Relaxed structures from a DFT study of vanadium (V, which isn't a vacancy) on Si's site in Si2N2O (Cmc21)

They can include metastable forms and reference structures, such as a clean host or a free molecule. Learned potentials proposed many of the starting structures, and made any amorphous part.

A periodic cell (N64O32Si63V, charge -1, net moment 2 μB), relaxed in HSE06:
160
Lattice="4.4423 8.2515 -9.7118 -4.4423 -8.2515 -9.7118 -13.327 -2.7505 0" pbc="T T T"
N -1.956 -0.677 -18.671
Si -11.758 -3.57 -16.996
Si -10.442 -0.824 -16.997
Si -7.306 -0.836 -17
Si -1.579 -0.82 -16.999
O -13.332 -3.886 -16.763
O -8.878 -1.166 -16.747
N -11.387 -2.053 -16.254
N -6.382 -2.08 -16.242
N -2.492 -2.07 -16.244
N -6.919 0.655 -16.22
N -1.958 0.685 -16.247
Si -10.468 -4.679 -14.568
Si -7.323 -4.669 -14.565
Si -11.765 -1.913 -14.581
Si -6.009 -1.927 -14.571
Si -2.861 -1.921 -14.572
Si -10.438 0.824 -14.561
Si -7.299 0.817 -14.562
Si -1.579 0.838 -14.579
O -8.893 -4.338 -14.341
O -4.435 -1.617 -14.331
O -8.869 1.133 -14.302
O -0.009 1.175 -14.346
N -10.795 -6.223 -13.868
N -11.408 -3.423 -13.852
N -6.39 -3.431 -13.812
N -2.467 -3.42 -13.813
N -10.833 -0.68 -13.811
N -6.918 -0.687 -13.801
N -1.954 -0.669 -13.82
N -6.393 2.077 -13.813
N -2.506 2.075 -13.82
Si -10.461 -6.334 -12.171
Si -11.749 -3.58 -12.163
Si -2.885 1.926 -12.15
Si -7.312 -6.32 -12.127
Si -5.989 -3.578 -12.147
Si -2.841 -3.572 -12.141
Si -10.451 -0.838 -12.135
Si -7.298 -0.84 -12.132
Si -1.573 -0.812 -12.148
Si -6.028 1.928 -12.144
Si -1.567 4.662 -12.146
Si 1.582 4.669 -12.143
O -8.879 -6.649 -11.903
O -4.414 -3.883 -11.923
O -13.334 -3.84 -11.918
O -8.872 -1.154 -11.907
O -4.456 1.622 -11.906
O 0.008 4.344 -11.915
N -10.844 -4.835 -11.54
N -15.267 -7.572 -11.379
N -11.368 -7.593 -11.4
N -6.877 -4.828 -11.376
N -11.372 -2.07 -11.378
N -6.354 -2.071 -11.378
N -2.455 -2.074 -11.38
N -10.816 0.682 -11.386
N -6.931 0.675 -11.383
N -1.995 0.674 -11.385
N -6.407 3.428 -11.379
N -2.493 3.424 -11.385
N 1.947 6.18 -11.386
Si -16.19 -10.172 -9.709
Si -14.885 -7.418 -9.71
Si -11.729 -7.438 -9.715
Si -6.009 -7.424 -9.712
V -10.334 -4.554 -9.699
Si -7.168 -4.625 -9.687
Si -11.82 -1.879 -9.71
Si -5.925 -1.907 -9.715
Si -2.814 -1.898 -9.708
Si -10.448 0.829 -9.71
Si -7.299 0.812 -9.711
Si -1.584 0.859 -9.723
Si -6.02 3.577 -9.711
Si -2.881 3.574 -9.715
Si -1.58 6.311 -9.716
Si 1.569 6.329 -9.714
O -0.049 1.332 -9.569
O -13.317 -7.121 -9.488
O -4.435 -7.112 -9.476
O -4.37 -1.488 -9.502
O -8.871 1.13 -9.466
O -4.45 3.916 -9.488
O -0.005 6.633 -9.475
O -8.623 -4.092 -9.343
N -11.411 -8.98 -8.968
N -15.273 -8.925 -8.954
N -6.903 -6.172 -8.953
N -6.134 -3.443 -8.967
N -10.849 -0.659 -8.952
N -6.908 -0.701 -8.966
N -6.384 2.065 -8.959
N -2.548 2.061 -8.954
N -6.937 4.822 -8.955
N -1.938 4.797 -8.959
N 1.963 4.83 -8.957
N -10.806 -6.282 -8.933
N -2.484 -3.418 -8.948
N -11.585 -3.332 -8.901
N -1.869 -0.666 -8.949
Si -10.467 -6.336 -7.296
Si -7.315 -6.31 -7.291
Si -11.802 -3.553 -7.258
Si -5.937 -3.58 -7.272
Si -2.836 -3.57 -7.269
Si -10.46 -0.836 -7.287
Si -7.308 -0.849 -7.301
Si -1.563 -0.807 -7.259
Si -6.028 1.922 -7.281
Si -2.891 1.929 -7.277
Si -1.566 4.664 -7.286
Si 1.583 4.67 -7.286
O -8.882 -1.162 -7.067
O -8.879 -6.608 -7.003
O -4.458 1.607 -7.021
O 0.009 4.346 -7.048
O -13.353 -3.882 -6.887
O -4.386 -3.915 -6.943
N -6.951 0.665 -6.552
N -15.227 -7.56 -6.528
N -10.858 -4.817 -6.537
N -6.901 -4.81 -6.538
N -11.376 -2.053 -6.492
N -6.367 -2.075 -6.536
N -2.503 -2.051 -6.529
N -10.818 0.683 -6.528
N -1.962 0.699 -6.519
N -6.401 3.432 -6.536
N -2.498 3.433 -6.526
Si -10.464 -4.67 -4.874
Si -7.314 -4.67 -4.874
Si -6.011 -1.933 -4.859
Si -2.868 -1.921 -4.854
Si -10.445 0.828 -4.857
Si -7.304 0.807 -4.877
Si -11.756 -1.913 -4.837
Si -1.577 0.839 -4.847
O -8.886 -4.349 -4.644
O -4.441 -1.614 -4.604
O -8.873 1.135 -4.619
O -0.005 1.152 -4.593
N -11.372 -3.425 -4.091
N -6.389 -3.439 -4.104
N -2.476 -3.427 -4.102
N -10.837 -0.667 -4.086
N -6.943 -0.701 -4.114
N -1.957 -0.672 -4.097
N -2.5 2.08 -4.093
Si -11.757 -3.575 -2.427
Si -10.449 -0.827 -2.422
Si -7.307 -0.837 -2.435
Si -1.577 -0.824 -2.428
O -13.33 -3.893 -2.191
O -8.881 -1.165 -2.196
N -11.374 -2.07 -1.668
N -6.388 -2.088 -1.679
N -1.947 0.679 -1.669
